Co diffusion along the coincidence interface of Ru(0001) with β-Si3N4(0001), 25:3 heterointerface supercell, azimuthal angle 30°, misfit strain of 2.6% and 2.6% accommodated in Si3N4 | r2SCAN (remark: this method missed its lab check; an idealized interface) | Co_Ru–V_Ru pair migration barrier along [2-1-10]: 2.41 eV | Co_Ru–V_Ru pair migration barrier along [01-10]: 2.41 eV | E_m of the Co interstitial/interstitialcy along [2-1-10]: 1.95 eV | E_m of the Co interstitial/interstitialcy along [01-10]: 1.95 eV
Co diffusion along the Σ7 (0001) twist grain boundary in hcp Ru | RPBE (remark: the same calculation in r2SCAN missed its lab check) | Co_Ru–V_Ru pair migration barrier along [3-1-20]: 1.52 eV | Co_Ru–V_Ru pair migration barrier along [-15-40]: 1.52 eV